DFT results

## Sr<sub>2</sub>ZnSbBi (Cmc2<sub>1</sub>, No. 36)
PBEsol results
remark: doubtful: a reported test of magnetic order or of stability may not show what is said of it
highest Gamma-point phonon wavenumber of the calculated cell: 161.8 cm^-1

## TaNbO<sub>2</sub>I<sub>6</sub> (Cm, No. 8)
r2SCAN+D3(BJ) results
highest Gamma-point phonon wavenumber of the calculated cell: 393.9 cm^-1

## Sn<sub>2</sub>Ge<sub>3</sub>Se<sub>2</sub>TeS<sub>2</sub> (Cm, No. 8)
PET-OMat-S (machine-learned potential) results
highest Gamma-point phonon wavenumber of the calculated cell: 229.6 cm^-1

## HgI<sub>2</sub>Br (P1, No. 1)
r2SCAN+D3(BJ) results
highest Gamma-point phonon wavenumber of the calculated cell: 230.4 cm^-1

## Cs<sub>2</sub>SnBr<sub>2</sub>Cl<sub>2</sub>I<sub>2</sub> (Fmmm, No. 69)
PET-OMat-S+D3(BJ) (machine-learned potential) results
highest Gamma-point phonon wavenumber of the calculated cell: 261.7 cm^-1
mixing energy relative to Cs<sub>2</sub>SnBr<sub>4</sub>I<sub>2</sub> and Cs<sub>2</sub>SnCl<sub>4</sub>I<sub>2</sub> in the I4/mmm structure: 3.319 meV atom⁻¹

## Nb<sub>3</sub>Mo<sub>2</sub>Rh (P4/mmm, No. 123)
PET-MAD-S 1.6 (machine-learned potential) results
highest Gamma-point phonon wavenumber of the calculated cell: 242.8 cm^-1

## Cu6AsN (Fm-3m)
BLYP results
highest Gamma-point phonon wavenumber of the calculated cell: 579.7 cm^-1

## hcp Ag (P63/mmc)
SevenNet-l3i5 (machine-learned potential) results
highest Gamma-point phonon wavenumber of the calculated cell: 149.8 cm^-1

## Rb<sub>2</sub>PdTe<sub>2</sub> (Immm, No. 71)
r2SCAN results
highest Gamma-point phonon wavenumber of the calculated cell: 190.6 cm^-1

## Ba<sub>5</sub>SrB<sub>2</sub>P<sub>2</sub>O<sub>6</sub> (P-6m2, No. 187)
r2SCAN results
highest Gamma-point phonon wavenumber of the calculated cell: 1217 cm^-1
mixing energy relative to Sr<sub>3</sub>BPO<sub>3</sub> and Ba<sub>3</sub>BPO<sub>3</sub> in the P63/mmc structure: 1.567 meV atom⁻¹

## Sr<sub>2</sub>Pt<sub>3</sub>Zn (R-3m, No. 166)
PET-MAD-S 1.6 (machine-learned potential) results
highest Gamma-point phonon wavenumber of the calculated cell: 195.5 cm^-1

## Tl<sub>2</sub>ZrCl<sub>4</sub>I<sub>2</sub> (C2/m, No. 12)
PET-OMAD-S (machine-learned potential) results
highest Gamma-point phonon wavenumber of the calculated cell: 304.6 cm^-1

## beta-HgS (F-43m, No. 216)
r2SCAN results
highest Gamma-point phonon wavenumber of the calculated cell: 269.2 cm^-1

## LaSeO (Cmce, No. 64)
r2SCAN results
highest Gamma-point phonon wavenumber of the calculated cell: 477.5 cm^-1

## KAgZn<sub>3</sub>S<sub>3</sub>O (Cm, No. 8)
PBEsol results
highest Gamma-point phonon wavenumber of the calculated cell: 502.8 cm^-1

## K<sub>3</sub>Lu<sub>3</sub>Se<sub>4</sub>S<sub>2</sub> (C2/m, No. 12)
HSE06 results
highest Gamma-point phonon wavenumber of the calculated cell: 246.4 cm^-1
mixing energy relative to KLuSe<sub>2</sub> and KLuS<sub>2</sub> in the P-3m1 structure: 4.374 meV atom⁻¹

## SbP3 (R3)
r2SCAN results
highest Gamma-point phonon wavenumber of the calculated cell: 408.7 cm^-1

## Sn<sub>2</sub>Sb<sub>2</sub>Te<sub>4</sub>Se (Cm, No. 8)
PBEsol results
remark: doubtful: differences from other cells or methods may come from unequal k-meshes, smearings or other settings
highest Gamma-point phonon wavenumber of the calculated cell: 137.2 cm^-1

## TiAsPO<sub>6</sub>F<sub>2</sub> (P3m1, No. 156)
rVV10 results
highest Gamma-point phonon wavenumber of the calculated cell: 1050 cm^-1

## Cs<sub>3</sub>KH<sub>4</sub> (Cmmm, No. 65)
r2SCAN results
highest Gamma-point phonon wavenumber of the calculated cell: 762.2 cm^-1

## Cs4Ca2MgZnAs4 (I-42m)
r2SCAN results
highest Gamma-point phonon wavenumber of the calculated cell: 268.7 cm^-1
mixing energy relative to Cs<sub>2</sub>CaMgAs<sub>2</sub> and Cs<sub>2</sub>CaZnAs<sub>2</sub> in the P-4m2 structure: 3.511 meV atom⁻¹

## PbTiO3 (Imma)
r2SCAN results
highest Gamma-point phonon wavenumber of the calculated cell: 764.4 cm^-1

## Li2CaMgBrCl5 (P1)
r2SCAN results
highest Gamma-point phonon wavenumber of the calculated cell: 306.6 cm^-1
mixing energy relative to Li<sub>2</sub>CaMgCl<sub>6</sub> and Li<sub>2</sub>CaMgBr<sub>6</sub> in the R3 structure: 0.972 meV atom⁻¹

## BaSrCdSb2 (Cm)
B3LYP+SOC results
highest Gamma-point phonon wavenumber of the calculated cell: 131.7 cm^-1
mixing energy relative to Ba<sub>2</sub>CdSb<sub>2</sub> and Sr<sub>2</sub>CdSb<sub>2</sub> in the Cmc21 structure: 4.966 meV atom⁻¹

## Na<sub>2</sub>H<sub>2</sub>Cl<sub>3</sub>F (Pm, No. 6)
PBEsol results
highest Gamma-point phonon wavenumber of the calculated cell: 2416 cm^-1

## Cs<sub>2</sub>AsNO<sub>6</sub> (Pmm2, No. 25)
PBEsol results
highest Gamma-point phonon wavenumber of the calculated cell: 1360 cm^-1

## Ag<sub>2</sub>CdSnSe<sub>3</sub>S (Pm, No. 6)
r2SCAN results
highest Gamma-point phonon wavenumber of the calculated cell: 258.8 cm^-1
mixing energy relative to Ag<sub>2</sub>CdSnS<sub>4</sub> and Ag<sub>2</sub>CdSnSe<sub>4</sub> in the Pm structure: 20.24 meV atom⁻¹

## SrPbO<sub>2</sub> (Pmmn, No. 59)
PBEsol results
highest Gamma-point phonon wavenumber of the calculated cell: 602.2 cm^-1

## YInI<sub>4</sub> (C2/m, No. 12)
r2SCAN+rVV10 results
highest Gamma-point phonon wavenumber of the calculated cell: 176.1 cm^-1

## RaMg<sub>2</sub>Se<sub>3</sub> (Immm, No. 71)
PBEsol results
highest Gamma-point phonon wavenumber of the calculated cell: 284.1 cm^-1

## Ga3AlO6 (R-3)
HSE06 results
highest Gamma-point phonon wavenumber of the calculated cell: 772.4 cm^-1

## In<sub>2</sub>AlGaTe<sub>4</sub> (Cm, No. 8)
PET-MAD-S 1.6 (machine-learned potential) results
highest Gamma-point phonon wavenumber of the calculated cell: 336.0 cm^-1